Calculated properties

r2SCAN meta-GGA run on orthorhombic SrAg2Au in Cmcm, no. 63 finished: Vzz at the Au nucleus = 18.3 ×10²¹ V/m², ηQ(Au) = 0.15, Au NQCC (absolute value) = 242 MHz, highest NQR transition frequency for Au = 121 MHz
r²SCAN with HSE06 band edges run on monoclinic Ca3HfZr2N6 in C2/m, no. 12, Nb_Zr (remark: further charges may be stable) finished: (+/0) thermodynamic transition level above the valence band edge = 1.41 eV, (+/0) thermodynamic transition level below the conduction band edge = 0.00 eV
r2SCAN meta-GGA run on tetragonal Lu5Ir4Ge10 in P4/mbm, no. 127, 193Ir Mössbauer resonance finished: Ir quadrupole splitting = -1.58 mm/s, Vzz at the Ir nucleus = -9.53 ×10²¹ V/m², ηQ(Ir) = 0.67
r2SCAN meta-GGA run on amorphous Mo71Zr29 alloy (at.%) (remark: a learned potential made the glass) finished: Young's modulus = 90.889 GPa